First-principles data

Within scalar-relativistic r2SCAN, an isolated system of one neutral chlorine atom and one neutral bromine atom (bromine projectile, chlorine target at rest, energies in the laboratory system, classical scattering by the repulsive branch of the lowest state identified) (remark: not checked against measurements) is found to have a nuclear contribution to the stopping cross section at 325 eV of 538 eV Å², a nuclear contribution to the stopping cross section at 976 eV of 957 eV Å², a nuclear contribution to the stopping cross section at 3254 eV of 1540 eV Å² and a nuclear contribution to the stopping cross section at 9762 eV of 2210 eV Å². Within scalar-relativistic r2SCAN, an isolated system of one neutral rhenium atom and one neutral bismuth atom (bismuth projectile, rhenium target at rest, energies in the laboratory system, classical scattering by the repulsive branch of the lowest state identified) (remark: not checked against measurements) is found to have a nuclear contribution to the stopping cross section at 212 eV of 648 eV Å², a nuclear contribution to the stopping cross section at 637 eV of 1270 eV Å², a nuclear contribution to the stopping cross section at 2122 eV of 2490 eV Å² and a nuclear contribution to the stopping cross section at 6367 eV of 4320 eV Å². Within scalar-relativistic r2SCAN, an isolated system of one neutral nitrogen atom and one neutral zinc atom (zinc projectile, nitrogen target at rest, energies in the laboratory system, classical scattering by the repulsive branch of the lowest state identified) (remark: not checked against measurements) is found to have a nuclear contribution to the stopping cross section at 567 eV of 352 eV Å², a nuclear contribution to the stopping cross section at 1700 eV of 588 eV Å², a nuclear contribution to the stopping cross section at 5668 eV of 954 eV Å² and a nuclear contribution to the stopping cross section at 17003 eV of 1240 eV Å². an isolated system of one neutral yttrium atom and one neutral tungsten atom (tungsten projectile, yttrium target at rest, energies in the laboratory system, classical scattering by the repulsive branch of the lowest state identified) was studied in scalar-relativistic r2SCAN (remark: not checked against measurements), where its nuclear contribution to the stopping cross section at 307 eV equals 659 eV Å², its nuclear contribution to the stopping cross section at 920 eV equals 1310 eV Å², its nuclear contribution to the stopping cross section at 3068 eV equals 2510 eV Å² and its nuclear contribution to the stopping cross section at 9203 eV equals 4180 eV Å². Within scalar-relativistic r2SCAN, an isolated system of one neutral lithium atom and one neutral beryllium atom (lithium projectile, beryllium target at rest, energies in the laboratory system, classical scattering by the repulsive branch of the lowest state identified) (remark: not checked against measurements) is found to have a nuclear contribution to the stopping cross section at 177 eV of 59.6 eV Å², a nuclear contribution to the stopping cross section at 531 eV of 70.0 eV Å² and a nuclear contribution to the stopping cross section at 1770 eV of 60.0 eV Å². Within scalar-relativistic r2SCAN, an isolated pair of neutral Li and B atoms (lowest electronic state found, classical scattering by the repulsive part of the potential, Li striking B at rest, by laboratory energy) (remark: not checked against measurements) is found to have a nuclear contribution to the stopping cross section at 164 eV of 56.7 eV Å², a nuclear contribution to the stopping cross section at 493 eV of 70.7 eV Å², a nuclear contribution to the stopping cross section at 1642 eV of 67.6 eV Å² and a nuclear contribution to the stopping cross section at 4926 eV of 48.9 eV Å². Within scalar-relativistic r2SCAN, an isolated system of one neutral arsenic atom and one neutral tungsten atom (arsenic projectile, tungsten target at rest, energies in the laboratory system, classical scattering by the repulsive branch of the lowest state identified) (remark: not checked against measurements) is found to have a nuclear contribution to the stopping cross section at 141 eV of 273 eV Å², a nuclear contribution to the stopping cross section at 422 eV of 522 eV Å², a nuclear contribution to the stopping cross section at 1408 eV of 981 eV Å² and a nuclear contribution to the stopping cross section at 4223 eV of 1660 eV Å². Within scalar-relativistic r2SCAN, an isolated system of one neutral indium atom and one neutral iridium atom (iridium projectile, indium target at rest, energies in the laboratory system, classical scattering by the repulsive branch of the lowest state identified) (remark: not checked against measurements) is found to have a nuclear contribution to the stopping cross section at 267 eV of 692 eV Å², a nuclear contribution to the stopping cross section at 802 eV of 1370 eV Å², a nuclear contribution to the stopping cross section at 2674 eV of 2640 eV Å² and a nuclear contribution to the stopping cross section at 8022 eV of 4480 eV Å². Within scalar-relativistic r2SCAN, an isolated system of one neutral helium atom and one neutral lithium atom (helium projectile, lithium target at rest, energies in the laboratory system, classical scattering by the repulsive branch of the lowest state identified) (remark: not checked against measurements) is found to have a nuclear contribution to the stopping cross section at 158 eV of 33.9 eV Å², a nuclear contribution to the stopping cross section at 473 eV of 30.2 eV Å² and a nuclear contribution to the stopping cross section at 1577 eV of 21.2 eV Å². an isolated system of one neutral zinc atom and one neutral gold atom (gold projectile, zinc target at rest, energies in the laboratory system, classical scattering by the repulsive branch of the lowest state identified) was studied in scalar-relativistic r2SCAN (remark: not checked against measurements), where its nuclear contribution to the stopping cross section at 401 eV equals 698 eV Å², its nuclear contribution to the stopping cross section at 1204 eV equals 1350 eV Å², its nuclear contribution to the stopping cross section at 4013 eV equals 2530 eV Å² and its nuclear contribution to the stopping cross section at 12038 eV equals 4270 eV Å². an isolated system of one neutral oxygen atom and one neutral silicon atom (silicon projectile, oxygen target at rest, energies in the laboratory system, classical scattering by the repulsive branch of the lowest state identified) was studied in scalar-relativistic r2SCAN (remark: not checked against measurements), where its nuclear contribution to the stopping cross section at 276 eV equals 259 eV Å², its nuclear contribution to the stopping cross section at 827 eV equals 406 eV Å², its nuclear contribution to the stopping cross section at 2755 eV equals 563 eV Å² and its nuclear contribution to the stopping cross section at 8266 eV equals 665 eV Å². Within scalar-relativistic r2SCAN, an isolated system of one neutral hydrogen atom and one neutral rhodium atom (rhodium projectile, hydrogen target at rest, energies in the laboratory system, classical scattering by the repulsive branch of the lowest state identified) (remark: not checked against measurements) is found to have a nuclear contribution to the stopping cross section at 10309 eV of 204 eV Å², a nuclear contribution to the stopping cross section at 30927 eV of 303 eV Å², a nuclear contribution to the stopping cross section at 103089 eV of 360 eV Å² and a nuclear contribution to the stopping cross section at 309266 eV of 343 eV Å². Within scalar-relativistic r2SCAN, an isolated system of one neutral neon atom and one neutral technetium atom (technetium projectile, neon target at rest, energies in the laboratory system, classical scattering by the repulsive branch of the lowest state identified) (remark: not checked against measurements) is found to have a nuclear contribution to the stopping cross section at 585 eV of 518 eV Å², a nuclear contribution to the stopping cross section at 1756 eV of 885 eV Å², a nuclear contribution to the stopping cross section at 5852 eV of 1510 eV Å² and a nuclear contribution to the stopping cross section at 17555 eV of 2110 eV Å². an isolated system of one neutral aluminum atom and one neutral vanadium atom (aluminum projectile, vanadium target at rest, energies in the laboratory system, classical scattering by the repulsive branch of the lowest state identified) was studied in scalar-relativistic r2SCAN (remark: not checked against measurements), where its nuclear contribution to the stopping cross section at 153 eV equals 214 eV Å², its nuclear contribution to the stopping cross section at 459 eV equals 363 eV Å², its nuclear contribution to the stopping cross section at 1530 eV equals 535 eV Å² and its nuclear contribution to the stopping cross section at 4589 eV equals 721 eV Å². Within scalar-relativistic r2SCAN, an isolated system of one neutral iodine atom and one neutral bismuth atom (iodine projectile, bismuth target at rest, energies in the laboratory system, classical scattering by the repulsive branch of the lowest state identified) (remark: not checked against measurements) is found to have a nuclear contribution to the stopping cross section at 161 eV of 486 eV Å², a nuclear contribution to the stopping cross section at 482 eV of 939 eV Å², a nuclear contribution to the stopping cross section at 1607 eV of 1810 eV Å² and a nuclear contribution to the stopping cross section at 4822 eV of 3010 eV Å². an isolated system of one neutral silicon atom and one neutral argon atom (silicon projectile, argon target at rest, energies in the laboratory system, classical scattering by the repulsive branch of the lowest state identified) was studied in scalar-relativistic r2SCAN (remark: not checked against measurements), where its nuclear contribution to the stopping cross section at 170 eV equals 277 eV Å², its nuclear contribution to the stopping cross section at 511 eV equals 439 eV Å², its nuclear contribution to the stopping cross section at 1703 eV equals 633 eV Å² and its nuclear contribution to the stopping cross section at 5109 eV equals 799 eV Å².